Computed values

crystal; space group; system; method; result; lab value
trigonal Bi3Ga2In; P3m1, no. 156; -; GGA-PBE; "lattice constant a 4.649 Å; lattice constant c 11.47 Å"; -
Ge3Si7; Cm; As substituting for Si (site 5 of 7), 1 in 21; GGA-PBEsol; "lattice constant a 6.773 Å; lattice constant b 3.908 Å; lattice constant c 16.00 Å; mean distance from the doped site to its 4 nearest neighbours 2.460 Å; change in volume per atom 0.314 %"; -
NaBeAs; P63/mmc; B substituting for Be, 1 in 8; r²SCAN; "lattice constant a 3.770 Å; lattice constant c 8.961 Å; mean distance from the doped site to its 3 nearest neighbours 2.112 Å; change in volume per atom -1.378 %"; -
CrMnAs2; Pmc21; -; GGA-PBEsol; "lattice constant a 3.249 Å; lattice constant b 6.080 Å; lattice constant c 5.576 Å; density 7.742 g/cm³; mean distance to the nearest neighbour 2.355 Å; shortest distance between two atoms 2.347 Å"; -
trigonal Sc2GaN3; P-3m1, no. 164; -; GGA-PBE; "lattice constant a 3.161 Å; lattice constant c 7.588 Å"; -
perovskite SnBaO3; -; -; GGA-PBEsol; lattice constant a 4.122 Å; a = 4.116 Å (cubic)
trigonal NbTa2C3; P-3m1, no. 164; P dopant on a C site (next to 3 Nb and 3 Ta), substitution level 1/12; r²SCAN; "lattice constant a 3.200 Å; lattice constant c 7.851 Å; mean distance from the doped site to its 6 nearest neighbours 2.426 Å; change in volume per atom 3.785 %"; -
L12 Co3Nb; -; -; GGA-PBEsol; lattice constant a 3.585 Å; -
trigonal Ge2Si3C3Sn2; P3m1, no. 156; Sb dopant on a Sn site (3-fold site), substitution level 1/6; r²SCAN; "lattice constant a 3.615 Å; lattice constant c 14.92 Å; mean distance from the doped site to its 3 nearest neighbours 2.204 Å; change in volume per atom 0.635 %"; -
thortveitite (Sc2Si2O7); C2/m; Sn substituting for Sc, 1 in 10; GGA-PBE; "lattice constant a 6.594 Å; lattice constant b 8.609 Å; lattice constant c 4.730 Å; mean distance from the doped site to its 6 nearest neighbours 2.266 Å; change in volume per atom 1.029 %"; -
Hf2Ta3Nb3C8; P1; -; r²SCAN; "lattice constant a 3.191 Å; lattice constant b 5.522 Å; lattice constant c 10.58 Å"; -
orthorhombic NaBaLi4Si2; Pmm2, no. 25; -; GGA-PBE; "lattice constant a 4.549 Å; lattice constant b 6.403 Å; lattice constant c 6.316 Å"; -